{"formula": "Ca3PCl3", "sg": "Pm-3m", "xc": "r2SCAN", "bulk elastic modulus [GPa]": 44}
{"formula": "CuSc3Mg2", "sg": "P4/mmm", "xc": "SevenNet-l3i5 (machine-learned potential)", "bulk elastic modulus [GPa]": 53}
{"formula": "NiYP2", "sg": "I-4m2", "xc": "MACE-MPA-0 (machine-learned potential)", "bulk elastic modulus [GPa]": 115}
{"formula": "Mg2Ge2SbAs2P", "sg": "C2", "xc": "HSE06", "bulk elastic modulus [GPa]": 59}
{"formula": "AlCuCoRu", "sg": "F-43m", "xc": "MACE-MPA-0 (machine-learned potential)", "bulk elastic modulus [GPa]": 178}
{"formula": "ZnHgSSe", "sg": "Pm", "xc": "PET-MAD-S 1.6 (machine-learned potential)", "bulk elastic modulus [GPa]": 57}
{"formula": "In4Co", "sg": "Pm-3m", "xc": "HSE06", "bulk elastic modulus [GPa]": 61}
{"formula": "PtTa5", "sg": "Cmmm", "xc": "MACE-MPA-0 (machine-learned potential)", "bulk elastic modulus [GPa]": 224}
{"formula": "Ti4Ta3NbC8", "sg": "C2/m", "xc": "PET-OMat-S (machine-learned potential)", "bulk elastic modulus [GPa]": 272}
{"formula": "MgHgZn2Se4", "sg": "I-4", "xc": "r2SCAN", "bulk elastic modulus [GPa]": 57}
{"formula": "MgSrP2O7", "sg": "C2", "xc": "SevenNet-0+D3(BJ) (machine-learned potential)", "bulk elastic modulus [GPa]": 94}
{"formula": "Mg2CaS3", "sg": "P-3m1", "xc": "PBEsol", "bulk elastic modulus [GPa]": 72}
{"formula": "BaPd4Ge4", "sg": "I4/m", "xc": "MACE-MPA-0 (machine-learned potential)", "bulk elastic modulus [GPa]": 79}
{"formula": "Cu3Li", "sg": "R-3m", "xc": "PBEsol", "bulk elastic modulus [GPa]": 111}
{"formula": "In2Cu", "sg": "Fm-3m", "xc": "r2SCAN", "bulk elastic modulus [GPa]": 69}
{"formula": "CsLiTeBr6", "sg": "P312", "xc": "PBEsol", "bulk elastic modulus [GPa]": 11}